bare Cu(100) surface, reaction N2H4 → NHNH2* + H* (dissociative adsorption), surface cell area 1.01 nm²
functional: transition-state theory on r2SCAN+rVV10
remark: this method missed its lab check on barriers
log10 of the gas-surface reaction rate in s⁻¹ per free site at a reactant gas pressure of 1 Torr and 300 °C: 3.8
log10 of the gas-surface reaction rate in s⁻¹ per free site at a reactant gas pressure of 1 Torr and 400 °C: 3.5
lg(k/s⁻¹), adsorbed state → TS, at 100 °C: 1.3
lg(k/s⁻¹), adsorbed state → TS, at 200 °C: 3.7
lg(k/s⁻¹), adsorbed state → TS, at 300 °C: 5.3
lg(k/s⁻¹), adsorbed state → TS, at 400 °C: 6.4

otherwise adsorbate-free InSb(110) surface, reaction PH3(g) + CH3* → PH2* + CH4(g) (exchange with a surface group; the molecule's H atom bonds to the surface group's C atom, and the rest of the molecule stays on the surface) at a surface In atom, next to an H-covered Sb atom, in-plane cell area 1.80 nm²
functional: transition-state theory on ωB97M-V//r2SCAN+rVV10
remark: not checked against measurements
log10 of the gas-surface reaction rate in s⁻¹ per free site at a reactant gas pressure of 1 Torr and 300 °C: -4.7
log10 of the gas-surface reaction rate in s⁻¹ per free site at a reactant gas pressure of 1 Torr and 400 °C: -3.7
log10 of the gas-surface reaction rate in s⁻¹ per free site at a reactant gas pressure of 1 Torr and 500 °C: -3.0
lg(k/s⁻¹), adsorbed state → TS, at 300 °C: -0.3
lg(k/s⁻¹), adsorbed state → TS, at 400 °C: 1.4
lg(k/s⁻¹), adsorbed state → TS, at 500 °C: 2.7

otherwise adsorbate-free GaP(110), reaction AsH3(g) + CH3* → AsH2* + CH4(g) (exchange with a surface group; the molecule's H atom bonds to the surface group's C atom, and the rest of the molecule stays on the surface) at a surface Ga atom, H* on a neighboring P, 1.25 nm² periodic cell
functional: transition-state theory on RPBE//r2SCAN+rVV10
remark: not checked against measurements
log10 of the pseudo-first-order rate constant (s⁻¹) for reaction of a free site with the gas at 1 Torr and 400 °C: -6.3
log10 of the pseudo-first-order rate constant (s⁻¹) for reaction of a free site with the gas at 1 Torr and 550 °C: -4.9
log10 of the pseudo-first-order rate constant (s⁻¹) for reaction of a free site with the gas at 1 Torr and 700 °C: -3.8

bare Ir(111), etch step CH3Cl(g) → CH3 (on 1 Ir) + Cl (on 3 Ir) (CH3Cl breaking its C-Cl bond), 1.02 nm² cell
functional: transition-state theory on r2SCAN+rVV10
remark: not checked against measurements; a lower path may exist
log10 of the rate of passing over the activation barrier in s⁻¹ per available site, gas reactant at 1 Torr, 250 °C: -2.9
log10 of the rate of passing over the activation barrier in s⁻¹ per available site, gas reactant at 1 Torr, 600 °C: -0.4
log10 of the rate coefficient in s⁻¹ for crossing the activation barrier from the adsorbed state, 25 °C: -7.0
log10 of the rate coefficient in s⁻¹ for crossing the activation barrier from the adsorbed state, 250 °C: 1.6
log10 of the rate coefficient in s⁻¹ for crossing the activation barrier from the adsorbed state, 600 °C: 6.3

α-cristobalite SiO$_2$ cut along the (101) plane and hydroxylated to 4.9 Q³ Si–OH groups per nm², etch step (*CH2)2(*O)SiF + H(g) → (*CH2)2SiF• + *OH (H• breaking the Si-O back bond, from the O side; CH2 in place of two of the site's O neighbours), 1.63 nm² supercell
functional: transition-state theory on RPBE//r2SCAN+rVV10
remark: r2SCAN+rVV10 missed its lab check on barriers; a lower path may exist; semilocal DFT tends to lower or remove radicals' barriers
log₁₀[r(1 Torr, 25 °C)/s⁻¹] for reaction from the gas phase (r per free site): -24.0
log₁₀[r(1 Torr, 250 °C)/s⁻¹] for reaction from the gas phase (r per free site): -11.4
log₁₀[r(1 Torr, 600 °C)/s⁻¹] for reaction from the gas phase (r per free site): -4.7

β-Si$_3$N$_4$(0001) surface with 6.0 NH$_2$/nm² and 6.0 NH/nm², reaction N-AlMe(OiPr)* + N2H4 → N-Al(OiPr)(NHNH2)* + CH4 (co-reactant's ligand exchange; following N-H* + AlMe2(OiPr) → N-AlMe(OiPr)* + CH4; the grafted Al is bonded to one N and two NH2 of the surface), 1.50 nm² surface cell
functional: transition-state theory on HSE06-D3(BJ)//r2SCAN+rVV10
remark: r2SCAN+rVV10 missed its lab check on barriers; a lower path may exist
log10 of the pseudo-first-order rate constant (s⁻¹) for reaction of a free site with the gas at 1 Torr and 100 °C: -6.6
log10 of the pseudo-first-order rate constant (s⁻¹) for reaction of a free site with the gas at 1 Torr and 200 °C: -4.6
log10 of the pseudo-first-order rate constant (s⁻¹) for reaction of a free site with the gas at 1 Torr and 300 °C: -3.2
log10 of the pseudo-first-order rate constant (s⁻¹) for reaction of a free site with the gas at 1 Torr and 400 °C: -2.2

chlorine-passivated Si$_{0.5}$Ge$_{0.5}$(100)-2×1 surface with a single Cl bonded to every dimer atom, etch step (*GeCl)(*Si)2SiCl + HCl(g) → (*GeCl)(*Si)SiCl2 + *SiH (HCl breaking the Si-Si back bond), Si site with initial bond lengths Si–Cl 2.05 Å, Si–Si 2.34 and 2.36 Å, Si–Ge 2.47 Å, cleavage of the 2.36 Å bond, 1.22 nm² surface cell
functional: transition-state theory on HSE06-D3(BJ)//r2SCAN+rVV10
remark: r2SCAN+rVV10 missed its lab check on barriers; one random arrangement of the alloy
log₁₀[r(1 Torr, 25 °C)/s⁻¹] for reaction from the gas phase (r per free site): -22.8
log₁₀[r(1 Torr, 250 °C)/s⁻¹] for reaction from the gas phase (r per free site): -11.8
log₁₀[r(1 Torr, 600 °C)/s⁻¹] for reaction from the gas phase (r per free site): -5.8
log₁₀[k(25 °C)/s⁻¹] for reaction from the adsorbed complex: -16.7
log₁₀[k(250 °C)/s⁻¹] for reaction from the adsorbed complex: -4.8

germanium (100) surface in the 2×1 reconstruction with one bromine atom at each end of every dimer, etch step (*Ge)2GeBr2 + HCl(g) → (*Ge)GeBr2Cl + *GeH (HCl breaking the Ge-Ge back bond; once the site has reacted with 1 Br2), 1.28 nm² supercell
functional: transition-state theory on HSE06-D3(BJ)//r2SCAN+rVV10
remark: r2SCAN+rVV10 missed its lab check on barriers; includes the strain of a crowded layer; one ligand starts as a bridge to another atom; other bonds change too
log₁₀[r(1 Torr, 25 °C)/s⁻¹] for reaction from the gas phase (r per free site): -15.4
log₁₀[r(1 Torr, 250 °C)/s⁻¹] for reaction from the gas phase (r per free site): -7.5
log₁₀[r(1 Torr, 600 °C)/s⁻¹] for reaction from the gas phase (r per free site): -3.1

4H-SiC(11$\bar{2}$0) with all other surface sites terminated by H, reaction SiCl3CH3(g) → SiCl2CH3* + Cl* (dissociative adsorption; SiCl2CH3 goes to the C atom and Cl to the Si atom) at two bonded surface atoms (bare Si and bare C), 1.07 nm² surface cell
functional: transition-state theory on HSE06-D3(BJ)//r2SCAN+rVV10 with a ωB97M-V cluster correction
remark: r2SCAN+rVV10 missed its lab check on barriers
log10 of the pseudo-first-order rate constant (s⁻¹) for reaction of a free site with the gas at 1 Torr and 1100 °C: 1.1
log10 of the pseudo-first-order rate constant (s⁻¹) for reaction of a free site with the gas at 1 Torr and 1350 °C: 1.1
log10 of the pseudo-first-order rate constant (s⁻¹) for reaction of a free site with the gas at 1 Torr and 1600 °C: 1.1
log10(k$_f$/s⁻¹) at 1100 °C starting from the adsorbed pre-reaction complex: 9.6
log10(k$_f$/s⁻¹) at 1350 °C starting from the adsorbed pre-reaction complex: 9.9
log10(k$_f$/s⁻¹) at 1600 °C starting from the adsorbed pre-reaction complex: 10.1

clean, unpassivated diamond(100) (2 × 1) with non-buckled dimers, etch step CF4(g) → CF3 (on 1 C) + F (on 1 C) (CF4 breaking its C-F bond), 1.01 nm² supercell
functional: transition-state theory on HSE06-D3(BJ)//r2SCAN+rVV10
remark: not checked against measurements; r2SCAN+rVV10's magnetism here may be an artefact
log₁₀[r(1 Torr, 25 °C)/s⁻¹] for reaction from the gas phase (r per free site): -33.8
log₁₀[r(1 Torr, 250 °C)/s⁻¹] for reaction from the gas phase (r per free site): -17.8
log₁₀[r(1 Torr, 600 °C)/s⁻¹] for reaction from the gas phase (r per free site): -9.1
log₁₀[k(25 °C)/s⁻¹] for reaction from the adsorbed complex: -25.3

α-Al$_2$O$_3$(0001), hydroxylated, 15.3 bridging OH groups/nm², reaction O-AlBr2* + H2O → O-AlBr(OH)* + HBr (co-reactant's ligand exchange; following O-H* + AlBr3 → O-AlBr2* + HBr; the grafted Al is bonded to one O and two OH of the surface), surface cell area 1.37 nm²
functional: transition-state theory on ωB97M-V//r2SCAN+rVV10
remark: r2SCAN+rVV10 missed its lab check on barriers; a lower path may exist; the products lie above the transition state; the saddle may be that of another motion
log10 of the gas-surface reaction rate in s⁻¹ per free site at a reactant gas pressure of 1 Torr and 200 °C: 5.0
log10 of the gas-surface reaction rate in s⁻¹ per free site at a reactant gas pressure of 1 Torr and 300 °C: 4.7
log10 of the gas-surface reaction rate in s⁻¹ per free site at a reactant gas pressure of 1 Torr and 400 °C: 4.5
lg(k/s⁻¹), adsorbed state → TS, at 100 °C: 7.2
lg(k/s⁻¹), adsorbed state → TS, at 200 °C: 8.6
lg(k/s⁻¹), adsorbed state → TS, at 300 °C: 9.5

bare c(4×4)β-reconstructed GaAs(001) surface, reaction CCl4(g) → CCl3* + Cl* (dissociative adsorption) at the two atoms of one dimer (bare As and bare As), for the centre dimer of a block in a cell of 1.28 nm²
functional: transition-state theory on rev-vdW-DF2//r2SCAN+rVV10
remark: r2SCAN+rVV10 missed its lab check on barriers; its electronic state is in doubt; the path was followed in a higher electronic state; the saddle may be that of another motion
log10 of the gas-surface reaction rate in s⁻¹ per free site at a reactant gas pressure of 1 Torr and 400 °C: -2.7
log10 of the gas-surface reaction rate in s⁻¹ per free site at a reactant gas pressure of 1 Torr and 550 °C: -1.5
log10 of the gas-surface reaction rate in s⁻¹ per free site at a reactant gas pressure of 1 Torr and 700 °C: -0.8
lg(k/s⁻¹), adsorbed state → TS, at 400 °C: 5.3
lg(k/s⁻¹), adsorbed state → TS, at 550 °C: 6.8
lg(k/s⁻¹), adsorbed state → TS, at 700 °C: 7.8

fluorinated monoclinic HfO$_2$($\bar{1}$11) surface at a F coverage of 18.3 nm⁻², ligand transfer F* + SiBr4 → Br* + SiFBr3, which hands Br to a top Hf atom (originally bonded to 5 F and 3 O), surface unit cell of 1.31 nm²
functional: transition-state theory on r2SCAN+rVV10
remark: this method missed its lab check on barriers; a higher saddle may lie on the way; a lower path may exist; the products lie above the transition state; the starting site has a lower form; the surface is metastable, as it has a lower form
log10 of the rate of passing over the activation barrier in s⁻¹ per available site, gas reactant at 1 Torr, 150 °C: -8.0
log10 of the rate of passing over the activation barrier in s⁻¹ per available site, gas reactant at 1 Torr, 250 °C: -6.4
log10 of the rate of passing over the activation barrier in s⁻¹ per available site, gas reactant at 1 Torr, 350 °C: -5.3
log10 of the rate coefficient in s⁻¹ for crossing the activation barrier from the adsorbed state, 150 °C: -1.5
log10 of the rate coefficient in s⁻¹ for crossing the activation barrier from the adsorbed state, 250 °C: 1.1
log10 of the rate coefficient in s⁻¹ for crossing the activation barrier from the adsorbed state, 350 °C: 2.8

clean Si(111)-2×2 with adatoms, reaction H2S(g) → SH* + H* (dissociative adsorption; SH goes to the Si adatom and H to the Si rest atom) at an adatom and the nearest rest atom (bare Si and bare Si), 1.54 nm² cell
functional: transition-state theory on rev-vdW-DF2//r2SCAN+rVV10
remark: r2SCAN+rVV10 missed its lab check on barriers
log10 of the gas-surface reaction rate in s⁻¹ per free site at a reactant gas pressure of 1 Torr and 400 °C: 4.3
log10 of the gas-surface reaction rate in s⁻¹ per free site at a reactant gas pressure of 1 Torr and 600 °C: 3.8
log10 of the gas-surface reaction rate in s⁻¹ per free site at a reactant gas pressure of 1 Torr and 800 °C: 3.6
log10 of the gas-surface reaction rate in s⁻¹ per free site at a reactant gas pressure of 1 Torr and 1000 °C: 3.4

unpassivated clean GaSb(110) surface, reaction SbH3(g) → SbH2* + H* (dissociative adsorption; SbH2 goes to the Ga atom and H to the Sb atom) at two bonded surface atoms (bare Ga and bare Sb), surface cell area 1.58 nm²
functional: transition-state theory on r2SCAN+rVV10
remark: this method missed its lab check on barriers
log10 of the gas-surface reaction rate in s⁻¹ per free site at a reactant gas pressure of 1 Torr and 400 °C: 0.9
log10 of the gas-surface reaction rate in s⁻¹ per free site at a reactant gas pressure of 1 Torr and 550 °C: 1.2
log10 of the gas-surface reaction rate in s⁻¹ per free site at a reactant gas pressure of 1 Torr and 700 °C: 1.5
lg(k/s⁻¹), adsorbed state → TS, at 400 °C: 7.0
lg(k/s⁻¹), adsorbed state → TS, at 550 °C: 8.1
lg(k/s⁻¹), adsorbed state → TS, at 700 °C: 8.8

otherwise H-terminated Ge(001)-(2×1), reaction Ge2H6(g) → GeH3* + GeH3* (dissociative adsorption; GeH3 goes to the Ge atom and GeH3 to the P atom) at the two atoms of one dimer (bare Ge and bare P), surface cell area 2.56 nm²
functional: transition-state theory on HSE06-D3(BJ)//r2SCAN+rVV10 with a ωB97M-V cluster correction
remark: r2SCAN+rVV10 missed its lab check on barriers
log10 of the gas-surface reaction rate in s⁻¹ per free site at a reactant gas pressure of 1 Torr and 300 °C: -1.7
log10 of the gas-surface reaction rate in s⁻¹ per free site at a reactant gas pressure of 1 Torr and 400 °C: -1.1
log10 of the gas-surface reaction rate in s⁻¹ per free site at a reactant gas pressure of 1 Torr and 500 °C: -0.7
lg(k/s⁻¹), adsorbed state → TS, at 300 °C: 5.3
lg(k/s⁻¹), adsorbed state → TS, at 400 °C: 6.3
lg(k/s⁻¹), adsorbed state → TS, at 500 °C: 7.1